Simulation summary

adsorbate-free Mo(110) paired with AlN(0001) bearing one NH2 or NH3 on each surface Al atom in a 3:1 ratio, initial uptake of MoCl5 after the inhibitor pyridine (100 Pa; a full layer wherever it stays), precursor at 10 Pa; transition-state theory on rev-vdW-DF2//r2SCAN+rVV10 (no better than guessing on published processes) (remark: this method missed its lab check on sticking probabilities; first steps on ideal surfaces, not a film's selectivity; the limits are for a further step that takes 1 s or no time; this approach missed its lab check on selectivity; uptake on AlN may be too low; uptake on Mo(110) may be too high); lower bound on the uptake rate on Mo(110) relative to that on AlN at 400 °C, as log10 -1.9; lower bound on the uptake rate on Mo(110) relative to that on AlN at 550 °C, as log10 -3.9; upper bound on log10 of the uptake-rate ratio, Mo(110) to AlN, at 400 °C 4.7; upper bound on log10 of the uptake-rate ratio, Mo(110) to AlN, at 550 °C 4.7